tetragonal BaGe2P2 in P4_2mc, no. 105 by r²SCAN -> calculated density 4.56 g/cm³, formation energy with respect to competing phases -21 meV/atom, cohesive energy (E_coh) 3.94 eV per atom; vs experiment: density 4.6 g/cm³ (single crystal, measured density)